Calculated properties

Compound  Symmetry  System  Theory  Remark  Result
H-transfer step from adsorbed CH3CHCHC to the Ru(10-11) surface, CH3CHCHC* → CH2CHCHC* + H*  -  -  r²SCAN+rVV10//rev-vdW-DF2  not checked against measurements  reaction energy (each species adsorbed separately) -0.73 eV
trigonal Ga3Ni2  P-3m1, No. 164  geometry optimized at the r²SCAN level  r²SCAN + SOC + Boltzmann transport with a constant mean free path  the same calculation in r2SCAN missed its lab check  ordinary weak-field Hall coefficient at 295 K (negative if electron-like) (field along a) 1.73 ×10⁻¹⁰ m³/C; ordinary weak-field Hall coefficient at 295 K (negative if electron-like) (field along c) 3.09 ×10⁻¹⁰ m³/C; ordinary weak-field Hall coefficient at 295 K (negative if electron-like) (averaged over directions) 2.19 ×10⁻¹⁰ m³/C
a free-standing (110) film of 8 cation layers cut from polar orthorhombic (Pca21) HfO2  -  polar axis c, 2×1 cell, bare  r²SCAN+rVV10  not checked against measurements  mean bond length of O bound to 2 cations (at the surface) 2.00 Å; mean Bader charge of O bound to 2 cations (at the surface) -1.26 e; mean bond length of O bound to 3 cations (at the surface) 2.10 Å; mean Bader charge of O bound to 3 cations (at the surface) -1.31 e
the reaction Co(CO)2* → Co(CO)* + CO* on Co/Si-terminated CoSi2(110)  -  -  rev-vdW-DF2  this method puts whole depositions too far uphill  reaction energy (each species adsorbed separately) -1.37 eV
reaction Hdmap* → dmap* + H* on Ni-terminated δ-Ni2Si(100) (axes b < a < c)  -  Hdmap: 1-dimethylamino-2-propanol, dmap: 1-dimethylamino-2-propoxide  rev-vdW-DF2  this method missed its lab check  activation barrier from the adsorbed reactant 0.88 eV; energy of the transition state relative to the gas-phase reactant -0.91 eV
H-transfer step from adsorbed CH2C(O)CHNCH to the Cu(111) surface, CH2C(O)CHNCH* → CH2C(O)CHNC* + H*  -  -  r²SCAN+rVV10//rev-vdW-DF2  the same calculation in rev-vdW-DF2 missed its lab check  activation barrier from the adsorbed reactant 0.84 eV
Rh(CH2CHCH2)3 on O/Rh(111) at an O precoverage of 5.1 atoms/nm²  -  simulation cell of 1.57 nm² in the surface plane  r²SCAN+rVV10//rev-vdW-DF2  the same calculation in rev-vdW-DF2 missed its lab check on clean surfaces; the slab's lower magnetic state isn't used  adsorption energy (negative if bound) -1.68 eV
gas-phase ion-pair formation e⁻ + ScMe2(OH) → ScMe2⁺ + OH⁻ + e⁻  -  -  B2GP-PLYP-D3(BJ)//ωB97X-D3(BJ)  not checked against measurements  thermochemical threshold energy at 0 K 9.90 eV
the reaction SiHCl3* → SiCl3* + H* on Co/Si-terminated CoSi(100) precovered with 7.7 O per nm²  -  1.17 nm² cell  r²SCAN+rVV10//rev-vdW-DF2  not checked against measurements; the surface itself rearranges; the energy of spin polarization is rev-vdW-DF2's; the layer rearranges into a lower form than its reference; an adsorbed state may be short-lived; it may split as it lands; the layer has a lower arrangement that the search missed; the slab's lower magnetic state isn't used  reaction energy (each species adsorbed separately) -1.58 eV
an interstitial H2 molecule in amorphous In-Ga-Zn oxide (In:Ga:Zn = 1:1:4)  -  mean over sites beside voids  HSE06 (relaxed in HSE06) + transition-state theory with r²SCAN prefactors  a learned potential made the glass; not checked against measurements  log10 of the lowest-barrier hop's rate per second (charge 0, from H2 to one H on metal and a hydroxyl, at 100 °C) 7.5; log10 of the lowest-barrier hop's rate per second (charge 0, from H2 to one H on metal and a hydroxyl, at 250 °C) 8.8; log10 of the lowest-barrier hop's rate per second (charge 0, from H2 to one H on metal and a hydroxyl, at 400 °C) 9.5
F⁻ production by DEA to gas-phase PtF3 with PtF2 as the neutral fragment  -  -  ωB97M-V//ωB97X-D3(BJ)  not checked against measurements  thermochemical threshold energy at 0 K -1.05 eV
gaseous SiCl(OSiH3)3  -  -  ωB97X-D3(BJ)  -  dipole moment 0.12 D
amorphous SiO2 with 4.1 OH per nm²  -  etch step (*O)3SiF + CH2F2(g) → (*O)2SiF2 + *OCH2F (CH2F2 breaking the Si-O back bond), at the Si that starts bonded to F at 1.58, O at 1.60, O at 1.61 and O at 1.63 Å, whose 1.63 Å bond breaks, 1.45 nm² cell  r²SCAN+rVV10  one patch of a glass that a learned potential made; one site of one small amorphous model; the reference surface relaxed to a lower form; the surface is metastable, as it has a lower form; charges from the smooth valence density  total Bader charge of the atoms that came from the gas (at the transition state) -0.08 e; total Bader charge of the atoms that came from the gas (with the products adsorbed) -0.23 e
layered hexagonal (held flat) GaN  -  clamped to the wurtzite phase's (0001) plane at +2% biaxial strain  DFT (PBEsol)  not checked against measurements  energy relative to the wurtzite film 464.2 meV per formula unit
Si0.5Ge0.5(100)-(2×1), with one H on each dimer atom  -  etch step (*Ge)2(*GeH)SiH + H2O(g) → (*Ge)(*GeH)SiH(OH) + *GeH (H2O breaking the Si-Ge back bond), at the Si that starts bonded to H at 1.49, Ge at 2.38, Ge at 2.39 and Ge at 2.45 Å, whose 2.39 Å bond breaks, 1.22 nm² cell  r²SCAN+rVV10  this method missed its lab check on barriers; one random arrangement of the alloy  activation barrier (from the adsorbed state) 1.39 eV; transition-state energy (relative to the separated reactants) 1.14 eV; reverse barrier 1.20 eV; overall barrier (largest rise from any state to a later one) 1.39 eV
bare WC(0001), ending in W  -  reaction SiMe3(NMe2) → SiC4H12N* + CH3* (SiMe3(NMe2) = (dimethylamino)trimethylsilane), lateral cell area: 0.88 nm²  r²SCAN+rVV10  -  Si-C distance at the transition state (a bond that the reaction breaks) 2.14 Å; lower bound on the transition state's imaginary frequency 167 cm-1
amorphous phase of In-Ga-Zn-O with 3:2:1 cation stoichiometry  -  O atom (neighbours In at 2.06 Å (which has 6 O), In at 2.12 Å (5 O), In at 2.13 Å (6 O), In at 2.18 Å (6 O)), defect-free, melt-quenched sample 1  LAK ΔSCF on r²SCAN geometries  not checked against measurements; a learned potential made the glass  core-level O 1s binding-energy shift (relative to its element's mean in the defect-free film) -0.40 eV
Pca2_1 Hf0.5Zr0.5O2(111) ferroelectric capacitor with Pt(111) electrodes under short-circuit boundary conditions  -  6 cation planes thick, ordered alloy, fcc Pt strained to fit the film, abrupt single-domain model, polarization counted from cubic fluorite, polarized from bottom to top, with one O vacancy in the outermost layer at the bottom interface, one per 45 Å², neutral cell  LDA on r²SCAN+rVV10 geometries  not checked against measurements; an electrode reconstructed  vacancy formation energy (relative to O2 at 0 K, uncorrected) 2.69 eV
fluorinated m-HfO2(-111) with 18.3 F/nm²  -  reaction Hf(hfac)4* → Hf vacancy + Hf(hfac)4(g) at a top Hf atom (originally bonded to already come out onto the surface, 6.3 Å from its site, and has 6 F), after surface restructuring, in a cell of 1.31 nm²  ωB97M-V//r²SCAN+rVV10  not checked against measurements; crowded by its periodic images; the surface has many rebuilt forms, and lower ones may exist; the surface is metastable, as it has a lower form  desorption energy of the etch product 3.13 eV
gaseous InOI  -  name: iodooxoindium  ωB97M-V//ωB97X-D3(BJ)  not checked against measurements  vertical ionization energy 9.10 eV; adiabatic ionization energy (the cation is rearranged) 7.73 eV; adiabatic electron affinity 2.16 eV
amorphous Al3O3N with one added Ru atom  -  energetically preferred site of each cell, arithmetic mean over cells  r²SCAN+rVV10 on r²SCAN geometries  not checked against measurements; a learned potential made the glass  transition level above valence band (+4/+3) 0.07 eV; transition level above valence band (+3/+2) 0.80 eV; transition level above valence band (+2/+1) 1.67 eV; transition level above valence band (+1/0) 2.39 eV; transition level above valence band (0/-1) 3.07 eV
tetragonal (P42/nmc) Hf0.5Zr0.5O2 co-doped with 12.5 at.% La and 6.25 at.% W (cation basis)  -  zero pressure, one Hf13Zr13La4W2O64 SQS  r²SCAN+rVV10  the tetragonal cell is distorted, and is tetragonal only on average  density 7.980 g/cm³; effective polar phonon frequency 244 cm-1
low-density amorphous InGaZnO4 (5.53 g/cm³)  -  O atom (bonded to 1 In, 1 Ga and 1 Zn; 3.83 Å from the defect) at interstitial H (charge -1; as a hydroxyl; nearest metals Ga at 2.6 Å, Ga at 2.7 Å, Zn at 2.8 Å, In at 2.9 Å and In at 3.0 Å)  LAK on r²SCAN geometries  such values missed their lab check; a learned potential made the glass; metals trap two of the electrons, and in HSE06 such forms are almost never as stable as charge +1; includes a lasting rearrangement of the glass  quadrupole coupling C_Q of ¹⁷O 4.42 MHz
amorphous phase of In-Ga-Zn-O with 3:1:1 cation stoichiometry  -  O atom (neighbours Ga at 1.83 Å (which has 4 O), Ga at 1.89 Å (5 O), Zn at 1.97 Å (5 O)), defect-free, melt-quenched sample 4  r2SCAN meta-GGA  not checked against measurements; a learned potential made the glass  initial-state O 1s binding-energy shift (relative to its element's mean in the defect-free film) 0.04 eV
Si–N bond rupture upon HF attack on the silicon nitride model compound SiF3-NH2 in aqueous media  -  3 additional explicit water molecules, 1 M etchant, associative mechanism  PBE0-D3(BJ)/SMD//B3LYP-D4  this method missed its lab check  Gibbs energy of the reactant complex relative to the separated reactants (25 °C) 28.2 kJ/mol; Gibbs energy of the first transition state relative to the separated reactants (Si-F forms and 2 H transfers, 25 °C) 32.8 kJ/mol; Gibbs energy of the first intermediate relative to the separated reactants (adduct, 25 °C) -5.0 kJ/mol; Gibbs energy of the second intermediate relative to the separated reactants (adduct, 25 °C) -49.4 kJ/mol; Gibbs energy of the third transition state relative to the separated reactants (Si-O forms, 25 °C) -33.3 kJ/mol; Gibbs energy of the third intermediate relative to the separated reactants (adduct, 25 °C) -70.5 kJ/mol
cleavage of the Si–Ge bond by aqueous HF2⁻ in the SiH3-GeH3 cluster model of SiGe  -  3 additional explicit water molecules, 1 M etchant, associative mechanism  PBE0-D3(BJ)/SMD//B3LYP-D4  this method missed its lab check  Gibbs energy of the reactant complex relative to the separated reactants (25 °C) 29.7 kJ/mol; Gibbs energy of the first transition state relative to the separated reactants (Si-F forms, 25 °C) 61.5 kJ/mol; Gibbs energy of the first intermediate relative to the separated reactants (adduct, 25 °C) 54.8 kJ/mol; Gibbs energy of the second intermediate relative to the separated reactants (with the bond broken and a new group on the center, 25 °C) 74.6 kJ/mol; Gibbs energy of the third transition state relative to the separated reactants (2 H transfers, 25 °C) 84.6 kJ/mol; Gibbs energy of the product complex relative to the separated reactants (25 °C) -37.7 kJ/mol
a free-standing (100) film of 6 cation layers cut from antipolar orthorhombic (Pbca) ZrO2  -  indexed on a 10.1 × 5.3 × 5.1 Å cell, with 2 HF taken up on each face per 27 Å² cell  one-shot HSE06 on r²SCAN+rVV10 orbitals and geometries  not checked against measurements  surface energy (mean of both faces, relative to the crystal and free HF at 0 K) -0.81 J/m²; energy relative to the bulk monoclinic (P21/c) phase and free HF at 0 K -171.3 meV per cation; energy of the crystal that it was cut from relative to the bulk monoclinic (P21/c) phase 54.5 meV per cation; energy change from the bare film (per HF taken up, negative if favorable) -2.143 eV
bare wz-ZnO(10-10) slab  -  etch step PF3(g) → F (on 2 Zn) + PF2 (on 1 O and 1 Zn) (PF3 breaking its P-F bond), periodic slab with a lateral area of 1.34 nm²  rev-vdW-DF2//r²SCAN+rVV10  not checked against measurements  reaction energy (from the separated reactants to the product) -1.33 eV
gas-phase reaction P(OiPr)3 + NH3 → P(NH2)(OiPr)2 + iPrOH  -  -  PBE0-D3(BJ)  not checked against measurements; the barrier from the reactants' complex may be much higher  activation enthalpy at 298 K (one step, from separated reactants) 200.5 kJ/mol; activation entropy at 298 K and 1 bar (one step, from separated reactants) -167 J/(mol K)
gas-phase ion-pair formation e⁻ + CoCp(OH2) → CoCp⁻ + H2O⁺ + e⁻  -  -  ωB97M-V//ωB97X-D3(BJ)  not checked against measurements; a structure keeps a stray imaginary mode  thermochemical threshold energy at 0 K 12.63 eV
interstitial B solute at the symmetric Σ5 (210) grain boundary with tilt axis [001] in CsCl-structure RuAl  -  boundary loaded with 2.51 solute atoms per nm²  r²SCAN + Landauer transport  this method missed its lab check on pure metals' clean boundaries; the solute changed the boundary's structure; may not be converged  specific resistance added to the clean boundary's -0.18 fΩ m²; specific resistance 1.63 fΩ m²; mean electron reflection probability 68.5 %; Landauer conductance per area 0.4213 ×10¹⁵ S/m²
the reaction Al(CH2CHCH2)I* → Al(CH2CHCH2)* + I* on Al/Ir-terminated IrAl(110)  -  -  RPBE//rev-vdW-DF2  this method puts whole depositions too far uphill  reaction energy (each species adsorbed separately) 0.19 eV